Simulation summary

- the reaction Co(PF2)(PF3)* → Co(PF2)* + PF3* on Al/Co-terminated CoAl(110): rev-vdW-DF2 (remark: this method puts whole depositions too far uphill) reaction energy (each species adsorbed separately) -0.07 eV
- Mo(NH)(PF₃)₃* → MoN(PF₃)₃* + H* on the Mo/N-terminated β-Mo₂N(001) surface: RPBE//rev-vdW-DF2 (remark: this method puts whole depositions too far uphill; the program warned about an electronic state) reaction energy (each species adsorbed separately) 0.44 eV
- splitting of surface-bound C₆H₆ into surface-bound cyclo[CCHCHCHCHCH] and one H adatom on the (0001) face of ruthenium: rev-vdW-DF2 (remark: not checked against measurements) reaction energy (each species adsorbed separately) 0.28 eV
- CH₃NC(CH₃)NCH₂(ads) → CH₃NC(CH₃)NCH(ads) + H(ads) on CoSi(100) with mixed Co/Si termination: optB88-vdW//rev-vdW-DF2 (remark: not checked against measurements) reaction energy (each species adsorbed separately) 0.53 eV